{"compound": "2H-SnS2", "space_group": "P-3m1, No. 164", "method": "r2SCAN+rVV10", "theoretical density [g/cm³]": 4.38, "cohesive energy (E_coh) [eV per atom]": 3.73, "experimental value": "density 4.5 g/cm³ (hexagonal), cohesive energy 3.49 eV per atom (heats of formation)"}
{"compound": "K3VO4", "space_group": "I-42m", "method": "r2SCAN+rVV10", "formation energy from the elements [eV per atom]": -2.36}